We ran rev-vdW-DF2 on a 2D form of Re2S3Se (space group P-1) (1 layer thick) and found that its CBM effective mass is 0.62 mₑ.
When a neutral vacancy on the aluminum sublattice in Ga2AlN2P (space group P63mc) (relative to the pure elements, supercell of 36 atoms) is calculated with HSE06 (remark: doubtful: it includes the strain energy of another functional's geometry), the energy of formation is 5.67 eV.
When the (101) face of Sc5Pd4Zn intermetallic (space group P4/mmm) (9.6 Å thin film) is calculated with PBEsol, the surface energy is 1.81 J/m2.
We ran PBEsol on FePtPdNi intermetallic (space group R3m) and found that its volume is 13.1 Å³/atom.
We ran r2SCAN on a slab cut parallel to the (100) plane of barium copper sulfide fluoride (BaCuSF) (slab thickness of about 8 Å) and found that its calculated VBM–CBM gap is 1.96 eV.
When Si substituting for N (next to 4 In) in In4GaN5 (space group I-4) (1 in 15) is calculated with r2SCAN, the substitution energy is 3.64 eV.
We ran HSE12s on scandium gallium nitride (Sc6Ga2N) (space group Fm-3m) and found that its DOS near EF (about ±0.4 eV) is 0.773 states/eV per atom.
We ran r2SCAN on Ni substituting for Cu in BaCu2Al3 (space group P6/mmm) (1 in 12) and found that its DOS near EF (about ±0.4 eV) is 0.373 states/eV per atom.
We ran PBEsol on hafnium substituting for neptunium in neptunium phosphide (NpP) (space group Fm-3m) (1 of 16 replaced) and found that its DOS near EF (about ±0.4 eV) is 2.768 states/eV per atom, its spin polarization P close to the Fermi level is 83.31 %, its net spin magnetisation per cell is 53.19 μB and its maximum spin magnetic moment on a single atom is 3.137 μB.
When a 2D form of TiSn3S3Se5 (space group Pm) (2L) is calculated with HSE06+D3 (remark: doubtful), the VBM depth below vacuum is 6.65 eV.
We ran r2SCAN on the (010) face of nickel germanide (Ni5Ge) (space group Cmmm) (10.4 Å thin film) and found that its DOS near EF (about ±0.2 eV) is 0.880 states/eV per atom, its spin polarization P close to the Fermi level is -59.56 % and its maximum spin magnetic moment on a single atom is 0.465 μB.
We ran PBEsol+SOC on the (110) surface of SmCu2In (space group Fm-3m) (4.7 Å film) (remark: not the ground state) and found that its DOS near EF (about ±0.2 eV) is 2.836 states/eV per atom.
When KH3Cu2S2O10 (space group C2/m) is calculated with LDA+U, the maximum spin magnetic moment on a single atom is 0.693 μB.
We ran HSE06 on Cs2SiH6 (space group Fm-3m) and found that its volume is 17.3 Å³/atom.
We ran r2SCAN on indium substituting for germanium in Ba2MgGe2O7 (space group P-421m) (1 of 4 replaced) and found that its net spin magnetisation per cell is 1 μB and its maximum spin magnetic moment on a single atom is 0.305 μB.
We ran HSE06 on neutral zinc on the rhodium site in RhCu2Zn5 intermetallic (space group C2/m) (relative to the pure elements, supercell of 32 atoms) (remark: doubtful: it includes the strain energy of another functional's geometry) and found that its energy of formation is 2.04 eV.
When tellurium substituting for selenium (site 3 of 4) in a sheet of PtSSe (1 of 12 replaced) is calculated with HSE06 (remark: doubtful: it includes the strain energy of another functional's geometry), the substitution energy is 0.17 eV.
When a 2D form of MgGeF4 (space group P1) (1 layer thick) is calculated with HLE16, the EA is 2.12 eV.
We ran MACE-MPA-0 (machine-learned potential) on neutral chlorine on the tellurium site in a sheet of RhTeCl (relative to the pure elements, supercell of 36 atoms) and found that its energy of formation is 0.65 eV.
We ran HSE06 on the (10-10) face of scandium zirconium nitride (Sc2ZrN3) (space group P-3m1) (5.5 Å thin film) (remark: doubtful: it includes the strain energy of another functional's geometry) and found that its surface energy is 2.80 J/m2.
We ran PBEsol on bismuth substituting for tellurium in Cd2HgS2Te (space group I-4m2) (1 of 5 replaced) (remark: doubtful: the moment doesn't fit the electron count, so bands are partly filled on this k-mesh) and found that its net spin magnetisation per cell is 1.248 μB and its maximum spin magnetic moment on a single atom is 0.283 μB.
We ran HSE12 on a neutral Pt vacancy in Pt2Pd7 (space group P-31m) (27-atom cell) and found that its DOS near EF (about ±0.4 eV) is 1.017 states/eV per atom.
When ScFe2GeC (space group Cmcm) is calculated with BLYP (remark: doubtful: it includes the strain energy of another functional's geometry), the formation energy per atom is -0.31 eV atom⁻¹.
We ran MACE-MPA-0 (machine-learned potential) on Sr4CuAg3Zn2 intermetallic (space group Cm) and found that its volume is 27.3 Å³/atom.
We ran HSE06 on the (100) face of titanium tantalum niobium carbide (TiTa2NbC4) (space group I-4m2) (6.6 Å thin film) and found that its calculated VBM–CBM gap is 0.00 eV.
Experiment gives NiTe (P63/mmc) a bulk modulus of 103 GPa. When NiAs-type nickel monotelluride (space group P63/mmc) is calculated with MACE-MPA-0 (machine-learned potential), the B0 is 93 GPa.
When barium oxide (BaO4) (space group C2/c) is calculated with HSE06, the calculated VBM–CBM gap is 0.00 eV.
When the (10-11) face of PtAg intermetallic (space group R-3m) (9.6 Å thin film) is calculated with TM (remark: doubtful: it includes the strain energy of another functional's geometry), the surface energy is 1.77 J/m2.
When a slab cut parallel to the (100) plane of PdGa3 intermetallic (slab thickness of about 8 Å) is calculated with r2SCAN, the work function Φ is 4.11 eV.
We ran HSE06 on Rb substituting for Ba in Ba2BiTaO6 (space group R-3) (1 in 6) (remark: doubtful) and found that its net spin magnetisation per cell is 1 μB.
When indium substituting for magnesium (site 1 of 3) in Mg5YAg6 intermetallic (space group P2/m) (x_In = 20%) is calculated with BEEF-vdW, the DOS near EF (about ±0.4 eV) is 0.304 states/eV per atom.
We ran PBEsol on a neutral vacancy on the tantalum sublattice in titanium tantalum aluminum carbide (Ti5TaAl2C4) (space group P-3m1) (relative to the pure elements, supercell of 48 atoms) and found that its energy of formation is 6.32 eV.